At the LAK ΔSCF on r2SCAN geometries level, the metal atom (of those within 4 Å) whose 1s level changes most at interstitial H (charge +1) in amorphous InGaZnO4 generated with a cooling rate of 3 K/ps (remark: not checked against measurements; a learned potential made the glass; without the cell's charged background, about 0.2 eV higher per unit of positive charge; some sites include a lasting rearrangement of the glass) shows a core-level In 3d binding-energy shift (relative to its element's mean in the defect-free film, mean over the 7 sites where it's bonded to 5 O) of 0.41 eV and a core-level In 3d binding-energy shift (relative to its element's mean in the defect-free film, mean over the 8 sites where it's bonded to 6 O) of 0.11 eV.